Relaxed structures from a DFT study of interstitial H near the interface of amorphous SiO2 on monolayer MoS2

They can include metastable forms and reference structures, such as a clean host or a free molecule. Learned potentials proposed many of the starting structures, and made any amorphous part.

A periodic cell (H17Mo32O172S64Si82, charge +1), relaxed in HSE06+D3(BJ):
367
Lattice="12.6898 10.9897 0 -12.6898 10.9897 0 0 0 22.2049" pbc="T T T"
S 2.328 3.055 1.446
S 3.908 5.797 1.442
S -7.174 8.535 1.449
S -3.993 8.537 1.448
S 5.506 8.551 1.444
S 8.69 8.567 1.437
S -8.773 11.289 1.441
S -5.597 11.282 1.431
S -2.413 11.275 1.434
S 7.092 11.305 1.448
S 10.276 11.299 1.448
S -7.185 14.031 1.426
S -4.002 14.024 1.42
S -0.819 14.025 1.425
S 2.347 14.04 1.445
S -5.599 16.79 1.422
S -2.408 16.8 1.432
S 0.775 16.794 1.438
S -0.832 3.056 1.459
S -5.589 5.779 1.47
S -2.404 5.789 1.474
S 0.748 5.801 1.464
S -0.838 8.532 1.466
S 2.347 8.543 1.495
S -11.937 11.296 1.455
S 0.758 11.282 1.451
S 3.922 11.296 1.452
S 5.519 14.041 1.457
S 8.691 14.041 1.46
S 3.935 16.78 1.455
S -0.83 19.542 1.452
S 2.356 19.533 1.488
Mo -4.004 15.861 2.949
Mo -2.416 2.132 2.996
Mo 0.754 2.134 2.992
Mo -3.996 4.874 3.003
Mo -0.828 4.881 3.006
Mo 2.339 4.881 2.992
Mo 5.505 4.875 2.959
Mo -8.755 7.615 2.994
Mo -5.579 7.624 2.982
Mo -2.42 7.625 3.002
Mo 0.749 7.625 3.008
Mo 3.935 7.616 2.991
Mo 7.108 7.631 2.962
Mo -10.35 10.386 2.995
Mo -7.182 10.379 2.977
Mo -4.011 10.37 2.971
Mo -0.832 10.371 2.989
Mo 2.343 10.386 3.001
Mo 5.511 10.383 2.986
Mo 8.68 10.38 2.975
Mo 11.857 10.376 2.99
Mo -8.766 13.125 2.97
Mo -5.59 13.12 2.961
Mo -2.416 13.119 2.962
Mo 0.757 13.12 2.977
Mo 3.929 13.126 2.987
Mo 7.102 13.125 2.996
Mo -0.819 15.866 2.952
Mo 2.344 15.869 2.986
Mo 5.511 15.865 3.001
Mo -2.42 18.629 2.976
Mo 0.749 18.614 2.99
S -0.826 3.049 4.525
S 2.347 3.045 4.524
S -5.586 5.798 4.532
S -2.418 5.794 4.543
S 0.758 5.793 4.544
S 3.939 5.782 4.521
S -7.162 8.539 4.501
S -4.011 8.55 4.523
S -0.837 8.549 4.54
S 2.35 8.544 4.535
S 5.533 8.532 4.498
S 8.681 8.544 4.509
S -11.937 11.294 4.534
S -8.761 11.31 4.515
S -5.593 11.297 4.509
S -2.436 11.288 4.496
S 0.75 11.299 4.529
S 3.93 11.305 4.527
S 7.1 11.289 4.527
S 10.256 11.279 4.511
S -7.173 14.039 4.502
S -4.001 14.038 4.496
S -0.832 14.047 4.489
S 2.337 14.036 4.523
S 5.512 14.034 4.535
S 8.691 14.032 4.54
S -5.584 16.778 4.487
S -2.419 16.775 4.485
S 0.743 16.775 4.517
S 3.924 16.779 4.535
S -0.84 19.531 4.526
S 2.341 19.533 4.528
H -7.872 9.084 6.603
H 4.837 9.02 6.661
O -1.408 1.384 7.045
O -1.398 12.399 7.027
O -8.082 9.82 7.184
O 4.621 9.767 7.223
H -1.936 11.667 7.333
H 10.748 11.642 7.36
H -0.694 6.753 7.486
H -0.692 17.761 7.502
O -1.667 3.957 7.699
H -2.488 8.284 7.718
O -3.051 9.073 7.713
O 9.654 9.087 7.73
O -1.665 14.966 7.692
H -2.474 19.287 7.731
O -1.564 6.634 7.872
O 0.697 13.749 7.948
O -1.566 17.639 7.877
Si -0.935 2.557 8.04
O 0.694 2.737 7.951
O -5.537 9.8 8.001
O 7.175 9.824 8.017
Si -0.931 13.566 8.031
Si -7.077 10.094 8.411
Si 5.632 10.1 8.432
Si -1.812 5.238 8.685
Si -4.302 9.047 8.732
Si 8.4 9.054 8.746
Si -1.814 16.239 8.687
O 5.35 11.631 8.845
O -7.333 11.617 8.872
O -9.555 13.076 8.923
O 3.131 13.087 8.927
Si 1.578 2.283 9.243
O -3.319 5.303 9.245
O -4.671 7.54 9.176
O 8.014 7.543 9.162
Si 1.574 13.283 9.241
O -3.322 16.299 9.246
O -6.021 5.366 9.539
O -7.178 14.122 9.501
O 5.503 14.131 9.506
O -6.025 16.356 9.536
O -1.282 2.166 9.591
O -7.369 9.102 9.646
Si -8.101 12.815 9.604
Si 4.587 12.819 9.6
O -1.283 13.171 9.58
O 0.933 0.857 9.749
O 5.381 9.142 9.703
O 0.928 11.854 9.732
O -0.678 5.055 9.818
Si -4.614 6.087 9.836
O -0.683 16.054 9.821
Si -4.62 17.083 9.83
O -3.98 9.844 10.095
O 8.727 9.823 10.125
O 4.113 5.178 10.306
Si -7.121 15.492 10.343
Si 5.568 15.501 10.347
O 4.117 16.189 10.313
Si -0.535 1.003 10.443
O 1.325 3.385 10.421
O -1.509 10.706 10.394
O 11.192 10.695 10.43
Si -0.541 11.998 10.425
O 1.316 14.378 10.426
O 1.664 5.974 10.473
O 1.66 16.964 10.478
Si 0.6 4.794 10.759
O 3.585 7.656 10.846
Si 0.593 15.787 10.763
O 3.558 18.659 10.891
Si -8.195 8.943 11.002
Si 4.505 8.935 11.022
Si -3.005 10.681 11.031
Si 3.13 6.158 11.108
Si 9.694 10.668 11.061
O -3.568 12.208 11.14
Si 3.123 17.151 11.123
O -9.18 10.197 11.249
O 9.13 12.193 11.166
O -8.278 12.595 11.198
O 4.424 12.573 11.191
O 3.506 10.177 11.264
O -4.53 17.035 11.447
O -4.521 6.029 11.452
O -6.807 15.331 11.933
O 5.882 15.333 11.935
O -0.235 1.396 11.987
O -2.088 5.94 12.038
O -0.242 12.378 11.972
O -2.101 16.94 12.041
O -3.491 3.624 12.228
O -7.132 8.827 12.224
Si -8.93 11.496 12.177
Si 3.758 11.488 12.175
O -3.504 14.623 12.211
O 0.204 4.926 12.34
O 5.526 8.793 12.278
O 0.191 15.92 12.343
Si -3.496 5.244 12.408
Si -4.052 13.11 12.394
Si 8.641 13.106 12.412
Si -3.509 16.24 12.398
O 0.788 10.009 12.534
O -2.974 10.054 12.528
O -5.672 13.121 12.465
O 7.022 13.122 12.468
O 0.788 21.003 12.549
O 9.714 10.043 12.563
O 3.102 5.868 12.71
O -10.324 12.089 12.722
O 2.362 12.091 12.701
O 3.085 16.845 12.721
O -0.117 7.551 12.783
O -0.13 18.548 12.786
Si -0.767 6.083 12.946
Si -11.849 11.601 12.902
Si 0.838 11.597 12.885
Si -0.778 17.081 12.946
Si -6.603 14.265 13.121
Si 6.095 14.271 13.124
O -7.923 11.029 13.359
O 4.756 11.026 13.369
Si 0.731 8.714 13.494
Si -6.872 9.799 13.493
Si 5.8 9.794 13.523
O -5.37 10.351 13.545
Si 0.725 19.705 13.502
O 7.306 10.337 13.556
O 2.236 8.149 13.748
O -3.57 12.294 13.727
Si -3.809 10.677 13.781
Si 8.863 10.671 13.802
O 9.106 12.284 13.751
O -7.99 13.743 13.784
O 4.708 13.746 13.785
O 2.224 19.132 13.759
O -3.772 5.547 13.958
O -3.787 16.533 13.954
Si 2.78 6.658 14.08
Si 2.772 17.641 14.09
O 0.401 0.829 14.432
O 0.412 11.817 14.417
O -5.786 14.87 14.397
O 6.914 14.878 14.394
O -1.243 5.961 14.491
O -1.259 16.963 14.493
O -7.111 8.969 14.842
O 4.158 6.745 14.941
O 5.574 8.99 14.896
O 0.094 9.233 14.903
O 4.149 17.73 14.944
O 0.079 20.221 14.91
O 1.617 5.946 14.977
O 1.608 16.929 14.988
Si -2.744 6.009 15.108
Si -2.76 16.994 15.1
O -3.296 10.044 15.156
O 9.353 10.035 15.191
O 2.872 3.81 15.325
Si -8.581 13.8 15.294
Si 4.122 13.814 15.296
O 2.858 14.78 15.313
O -3.33 7.441 15.558
Si 0.314 10.693 15.574
O -3.366 18.413 15.576
Si 0.283 21.683 15.583
Si -7.834 7.906 15.803
Si 4.848 7.899 15.823
O -9.078 12.356 15.8
O 3.66 12.365 15.821
Si -5.88 14.606 15.988
Si 6.817 14.64 15.991
Si 1.827 4.769 16.072
Si 1.83 15.747 16.073
O -2.715 4.98 16.35
Si -3.43 8.883 16.262
Si 9.24 8.864 16.279
O -7.442 14.356 16.313
O 5.247 14.406 16.307
O -2.721 15.967 16.349
O -11.042 10.693 16.436
O 1.701 10.681 16.392
O -5.031 13.289 16.432
O 7.638 13.305 16.447
O 0.541 3.874 16.53
O 11.77 11.13 16.527
O -0.856 11.159 16.537
O 0.543 14.86 16.546
O -8.963 8.69 16.657
O 3.721 8.652 16.7
O -5.259 4.872 16.863
O 5.958 7.338 16.891
O -6.732 7.355 16.869
O -5.269 15.835 16.869
Si -9.996 11.782 16.994
Si 2.72 11.774 16.987
O -4.832 9.125 17.061
O 7.864 9.087 17.137
O -2.182 8.917 17.264
O -2.202 19.848 17.291
O 2.432 5.4 17.441
O 2.456 16.372 17.437
Si -3.785 15.795 17.542
Si -3.777 4.862 17.561
O -3.033 12.019 17.603
O 9.627 12.033 17.637
O 1.913 1.984 17.747
O 1.912 12.948 17.74
Si -4.272 12.999 17.844
Si 0.637 2.979 17.902
Si -5.993 8.367 17.919
Si -1.476 11.753 17.89
Si 11.186 11.76 17.883
Si 8.403 13.046 17.861
Si 0.649 13.956 17.912
Si 6.666 8.348 17.951
O -9.061 10.995 18.044
O 3.653 10.984 18.043
Si -8.807 9.399 18.102
Si 3.861 9.383 18.135
O -0.688 2.122 18.232
O -0.686 13.123 18.255
O -3.656 3.467 18.362
O -3.658 14.421 18.362
O -7.224 9.268 18.521
O -3.468 6.072 18.552
O 5.445 9.222 18.58
O -3.462 16.99 18.586
O -0.019 8.419 18.674
Si -1.52 9.032 18.727
O -0.003 19.405 18.674
Si -1.49 20.022 18.719
H -5.864 11.724 18.807
H 6.692 11.891 18.755
Si 2.09 5.194 19.027
O -5.288 12.469 18.978
O 7.385 12.507 18.993
Si 2.117 16.176 19.023
O 0.979 3.999 19.11
O -9.936 8.739 19.05
O 2.725 8.759 19.085
O -1.378 10.626 19.058
O 11.291 10.618 19.05
O 1.013 14.975 19.118
O -5.242 7.775 19.215
O 7.44 7.728 19.265
Si 1.299 8.136 19.584
H 4.002 15.117 19.597
O 1.498 17.517 19.648
Si -3.761 18.202 19.555
Si 1.338 19.118 19.568
H 3.886 4.025 19.657
O 1.499 6.538 19.664
Si -3.785 7.198 19.663
O -2.556 8.263 19.715
O -2.527 19.208 19.736
O 3.427 4.839 19.864
O 3.455 15.854 19.868
O 0.923 8.793 21.001
O 0.954 19.78 20.981
O -3.898 6.593 21.145
O -3.923 17.511 21.135
H -4.717 6.176 21.417
H -4.771 17.344 21.611
H 1.586 8.782 21.699
H 1.612 19.776 21.685
H -3.176 17.312 21.771

A periodic cell (H17Mo32O172S64Si82, net moment 1 μB), relaxed in HSE06+D3(BJ):
367
Lattice="12.6898 10.9897 0 -12.6898 10.9897 0 0 0 22.2049" pbc="T T T"
H -1.471 17.114 0.379
S -2.277 16.619 1.374
S -0.803 2.822 1.537
S -5.564 5.557 1.542
S -2.388 5.563 1.542
S 0.78 5.569 1.547
S -7.152 8.312 1.546
S -3.979 8.317 1.541
S -0.818 8.303 1.545
S 5.528 8.308 1.537
S 8.695 8.329 1.516
S -2.402 11.046 1.532
S -11.905 11.071 1.546
S -5.579 11.059 1.547
S 0.774 11.051 1.532
S 3.943 11.06 1.528
S 7.115 11.065 1.526
S 10.3 11.064 1.525
S -0.811 13.786 1.508
S 2.369 13.811 1.521
S 5.541 13.81 1.531
S 8.713 13.806 1.533
S 0.817 16.568 1.518
S 3.961 16.555 1.538
S -0.792 19.328 1.53
S 2.364 2.826 1.551
S 3.944 5.557 1.554
S 2.37 8.306 1.574
S -8.743 11.067 1.551
S -7.155 13.807 1.564
S -3.997 13.804 1.558
S -5.572 16.53 1.563
S 2.384 19.31 1.571
Mo -0.786 15.644 3.014
Mo -2.388 18.401 3.026
Mo 0.778 1.907 3.083
Mo -3.975 4.642 3.074
Mo -0.809 4.653 3.076
Mo 2.358 4.652 3.094
Mo -5.558 7.391 3.072
Mo -2.4 7.393 3.08
Mo 0.768 7.395 3.088
Mo 3.951 7.388 3.087
Mo 7.131 7.398 3.059
Mo -7.16 10.145 3.087
Mo -3.991 10.136 3.077
Mo -0.812 10.139 3.073
Mo 8.704 10.144 3.055
Mo -10.326 10.155 3.092
Mo 2.362 10.154 3.078
Mo 5.53 10.151 3.066
Mo -8.745 12.895 3.089
Mo -5.572 12.876 3.098
Mo -2.394 12.884 3.062
Mo 0.78 12.891 3.054
Mo 3.95 12.894 3.06
Mo 7.125 12.891 3.068
Mo 10.295 12.89 3.07
Mo -7.17 15.639 3.101
Mo -4.033 15.597 3.148
Mo 2.373 15.638 3.068
Mo 5.538 15.634 3.076
Mo 0.78 18.389 3.072
Mo 3.957 18.375 3.084
Mo -0.807 21.141 3.072
S -2.387 16.552 4.546
S -0.811 2.827 4.597
S 2.358 2.818 4.628
S -5.561 5.558 4.611
S -2.4 5.56 4.612
S 0.764 5.567 4.628
S 3.938 5.567 4.636
S -7.141 8.297 4.602
S -3.986 8.306 4.615
S -0.818 8.314 4.62
S 2.361 8.321 4.619
S 5.552 8.312 4.59
S 8.717 8.308 4.583
S -5.572 11.045 4.628
S 10.279 11.05 4.591
S -11.921 11.066 4.624
S -8.744 11.071 4.623
S -2.404 11.051 4.593
S 0.772 11.072 4.608
S 3.948 11.077 4.601
S 7.122 11.059 4.601
S -7.159 13.802 4.634
S -3.976 13.764 4.648
S -0.802 13.828 4.561
S 2.362 13.803 4.599
S 5.536 13.8 4.608
S 8.712 13.8 4.611
S 0.765 16.546 4.595
S 3.952 16.542 4.617
S -5.591 16.572 4.644
S -0.823 19.296 4.598
S 2.362 19.299 4.619
H -7.807 8.855 6.742
H 4.894 8.878 6.727
O -1.552 1.379 7.105
O -1.482 12.359 7.083
H -0.882 17.658 7.176
H -0.826 6.705 7.258
O -8.088 9.57 7.319
O 4.614 9.591 7.308
H -1.936 11.591 7.434
H 10.788 11.554 7.468
O -1.703 3.965 7.681
H -2.478 8.305 7.704
O -3.021 9.107 7.733
O 9.68 9.11 7.741
O -1.695 14.951 7.67
H -2.471 19.295 7.706
O -1.623 6.642 7.789
O -1.633 17.625 7.773
O 0.638 2.724 7.911
O 0.659 13.732 7.911
Si -0.991 2.561 8.039
O -5.511 9.837 7.994
O 7.187 9.84 7.999
Si -0.968 13.554 8.027
Si -7.051 10.089 8.434
Si 5.646 10.092 8.435
Si -1.838 5.265 8.641
Si -1.838 16.25 8.63
Si -4.287 9.07 8.731
Si 8.409 9.066 8.733
O -7.399 11.641 8.705
O 5.301 11.641 8.723
O -9.589 13.119 8.866
O 3.114 13.127 8.876
O -4.684 7.561 9.148
O 8.009 7.553 9.135
Si 1.547 2.319 9.201
O -3.335 5.326 9.23
Si 1.559 13.316 9.204
O -3.333 16.306 9.227
O -6.045 5.384 9.506
Si -8.129 12.815 9.515
Si 4.572 12.819 9.528
O -7.188 14.114 9.453
O 5.517 14.114 9.465
O -6.043 16.365 9.495
O -1.293 2.222 9.613
O -1.286 13.21 9.597
O 0.92 0.9 9.748
O 0.929 11.895 9.74
O -0.683 5.131 9.761
Si -4.636 6.106 9.809
O -7.201 9.276 9.816
O 5.486 9.262 9.807
O -0.683 16.122 9.752
Si -4.635 17.089 9.799
O -3.961 9.846 10.105
O 8.731 9.831 10.116
O 4.084 5.144 10.268
Si -7.136 15.486 10.292
Si 5.557 15.488 10.302
O 4.082 16.123 10.273
Si -0.545 1.05 10.449
O 1.306 3.447 10.358
O 1.668 6.033 10.44
O -1.498 10.739 10.409
O 11.188 10.739 10.419
Si -0.54 12.039 10.436
O 1.308 14.44 10.362
O 1.668 17.026 10.435
Si 0.591 4.858 10.704
O 3.677 7.643 10.744
Si 0.59 15.852 10.698
O 3.688 18.626 10.736
Si -8.156 8.94 11.049
Si 4.534 8.943 11.046
Si -2.997 10.698 11.039
Si 9.688 10.692 11.047
Si 3.146 6.178 11.059
O -3.567 12.222 11.137
O 9.113 12.215 11.142
O -8.286 12.523 11.098
O 4.41 12.532 11.111
Si 3.146 17.165 11.056
O -9.22 10.128 11.299
O 3.478 10.138 11.292
O -4.548 6.05 11.425
O -4.553 17.039 11.415
O -6.813 15.334 11.88
O 5.878 15.341 11.89
O -0.241 1.447 11.989
O -2.111 5.965 12.006
O -0.239 12.432 11.979
O -2.116 16.959 11.999
Si -8.94 11.483 12.137
Si 3.752 11.486 12.142
O -3.514 3.648 12.204
O -3.516 14.64 12.204
O 0.194 4.978 12.286
O -7.199 8.764 12.347
O 5.493 8.77 12.344
O 0.19 15.974 12.28
Si -3.518 5.269 12.381
O -5.682 13.13 12.433
Si -4.063 13.127 12.385
O 7.006 13.134 12.442
Si 8.626 13.126 12.389
Si -3.523 16.262 12.374
O -2.975 10.076 12.539
O 0.762 10.051 12.516
O 9.713 10.074 12.549
O 0.76 21.045 12.517
O 3.121 5.928 12.668
O -10.32 12.113 12.674
O 2.368 12.113 12.674
O 3.115 16.919 12.665
O -0.151 7.595 12.759
O -0.157 18.59 12.753
Si -0.786 6.119 12.909
Si -11.846 11.638 12.882
Si 0.842 11.635 12.878
Si -0.792 17.114 12.902
Si -6.608 14.284 13.081
Si 6.083 14.289 13.09
O -7.913 11.069 13.321
O 4.771 11.067 13.331
Si 0.707 8.752 13.469
Si -6.898 9.823 13.538
Si 5.791 9.822 13.541
O -5.382 10.34 13.542
O 7.305 10.345 13.545
Si 0.703 19.743 13.467
O 2.214 8.188 13.707
O -3.598 12.31 13.723
O 9.093 12.311 13.728
O -8 13.764 13.73
O 4.692 13.769 13.74
O 2.21 19.178 13.704
Si -3.826 10.692 13.785
Si 8.861 10.694 13.792
O -3.788 5.58 13.931
O -3.796 16.578 13.922
Si 2.784 6.707 14.043
Si 2.78 17.698 14.04
O -5.794 14.9 14.347
O 0.433 0.864 14.418
O 0.427 11.853 14.412
O 6.898 14.905 14.357
O -1.262 16.974 14.448
O -1.256 5.979 14.455
O 1.621 5.976 14.926
O 4.152 6.813 14.913
O -7.159 9.087 14.938
O 5.538 9.079 14.938
O 0.078 9.268 14.883
O 1.619 16.967 14.925
O 4.15 17.805 14.906
O 0.074 20.257 14.882
Si -2.755 6.034 15.079
Si -2.761 17.027 15.072
O -3.317 10.071 15.166
O 9.364 10.074 15.176
Si -8.589 13.828 15.243
O 2.847 3.817 15.253
Si 4.105 13.834 15.252
O 2.85 14.812 15.26
O -3.329 7.469 15.535
O -3.336 18.46 15.533
Si 0.299 10.725 15.563
Si 0.297 21.712 15.565
Si -7.863 7.949 15.831
Si 4.829 7.947 15.836
O -9.065 12.381 15.763
O 3.63 12.387 15.772
Si -5.892 14.662 15.945
Si 1.828 4.792 16.015
Si 6.801 14.667 15.955
Si 1.826 15.786 16.017
O -2.733 5.005 16.321
Si -3.43 8.898 16.264
Si 9.256 8.897 16.269
O -7.461 14.414 16.254
O 5.231 14.423 16.264
O -2.739 15.994 16.31
O -11.018 10.702 16.4
O 1.676 10.708 16.395
O -5.057 13.341 16.403
O 7.632 13.342 16.411
O 0.538 3.912 16.49
O -0.886 11.193 16.508
O 11.799 11.189 16.507
O 0.538 14.904 16.491
O -9.012 8.663 16.716
O 3.682 8.667 16.717
O -5.281 4.908 16.82
O -5.287 15.895 16.81
O -6.746 7.381 16.875
O 5.944 7.381 16.884
Si -9.985 11.806 16.956
Si 2.706 11.809 16.96
O -4.825 9.124 17.08
O 7.866 9.12 17.094
O -2.168 8.928 17.251
O -2.167 19.911 17.25
O 2.46 5.415 17.375
O 2.455 16.412 17.377
Si -3.803 4.9 17.529
Si -3.809 15.89 17.516
O -3.051 12.098 17.571
O 9.638 12.095 17.576
O 1.908 2.008 17.691
O 1.906 13 17.694
Si -4.291 13.081 17.818
Si 8.399 13.08 17.825
Si 0.643 3.014 17.861
Si -6.005 8.386 17.933
Si 6.682 8.385 17.944
Si -1.501 11.807 17.858
Si 11.189 11.805 17.858
Si 0.641 14.006 17.863
O -9.046 11.031 18.011
O 3.643 11.032 18.015
Si -8.826 9.432 18.128
Si 3.862 9.433 18.132
O -0.686 2.173 18.209
O -0.689 13.167 18.21
O -3.691 3.511 18.34
O -3.694 14.504 18.332
O -3.493 6.121 18.508
O -7.236 9.293 18.527
O 5.452 9.292 18.536
O -3.5 17.115 18.492
O -0.018 8.502 18.714
Si -1.531 9.08 18.724
O -0.016 19.486 18.715
Si -1.528 20.066 18.722
H -5.871 11.785 18.77
H 6.813 11.788 18.772
Si 2.117 5.232 18.964
O -1.422 10.681 19.029
O 11.27 10.677 19.029
O -5.301 12.533 18.95
O 7.389 12.53 18.957
Si 2.117 16.223 18.965
O 1.011 4.034 19.062
O -9.958 8.835 19.109
O 2.728 8.837 19.11
O 1.007 15.028 19.063
O -5.264 7.792 19.237
O 7.424 7.791 19.25
H 3.967 4.13 19.57
O 1.511 6.577 19.579
Si 1.314 8.177 19.594
H 3.975 15.125 19.553
O 1.511 17.566 19.589
Si -3.792 18.206 19.645
Si 1.319 19.167 19.593
Si -3.794 7.22 19.653
O -2.576 8.301 19.699
O -2.571 19.282 19.699
O 3.457 4.904 19.805
O 3.457 15.889 19.803
O -3.862 6.583 21.125
O 0.956 8.745 21.054
O -3.837 17.55 21.112
O 0.958 19.736 21.053
H -4.655 6.125 21.408
H -4.629 17.1 21.413
H 1.622 19.667 21.747
H 1.61 8.654 21.754
